Computed values

We ran HISS on an O vacancy with added 2 F near the interface of SiO2 on Si0.75Ge0.25(001) strained to Si (1.8 Å into the amorphous SiO2 from interface 1) (remark: one site in one model; its depth differs with its charge; not checked against measurements) and found that its passivation energy referenced to molecular F2 (negative = exothermic, E_F at mid-gap of Si0.75Ge0.25) is -9.53 eV and its passivation reaction energy (negative if exothermic) from 2 HF, releasing H2 (Fermi level at mid-gap of Si0.75Ge0.25) is -3.45 eV.

We ran HSE on a near-interface Ga dangling bond (three N neighbours) with an extra F, SiO2 on GaN(1-100) (distance from interface 2 into the GaN: 0.7 Å) (remark: one site in one model; the site was built around H, so may be tight; a lower structure may be missing; not checked against measurements) and found that its passivation energy referenced to molecular F2 (negative = exothermic, E_F at mid-gap of GaN) is -3.04 eV and its energy of passivation by HF with release of 1/2 H2 (exothermic if negative), Fermi level at mid-gap of GaN is -0.14 eV.

We ran HISS on an O vacancy with added F near the interface of Al2O3 on 4H-SiC(0001) (0.8 Å into the amorphous Al2O3 from interface 1, the Si face, (0001), of 4H-SiC against Al2O3) (remark: one site in one model; includes a wider rearrangement of the stack; not checked against measurements) and found that its reaction energy of defect passivation against molecular F2, with the Fermi level half the band gap above the 4H-SiC valence band edge (positive if endothermic, negative if exothermic) is -5.78 eV and its passivation ΔE (exothermic negative) for reaction with HF giving off 1/2 H2, Fermi level at gap center of 4H-SiC is -2.74 eV.